First-principles data

amorphous In-Ga-Zn oxide (In:Ga:Zn = 2:1:2), Zn atom (bonded to 4 O and 1 H; to 4 O without the defect; 1.69 Å from the defect) at an O vacancy holding two H (charge 0; as two H on metals; the missing O was bonded to 2 In, 1 Ga and 1 Zn; nearest metals Zn at 1.9 Å, In at 2.2 Å, Ga at 2.3 Å, In at 2.6 Å and Zn at 3.1 Å) by HSE06 on r2SCAN geometries (remark: such values missed their lab check; a learned potential made the glass; includes a lasting rearrangement of the glass) => C_Q(⁶⁷Zn) 9.9 MHz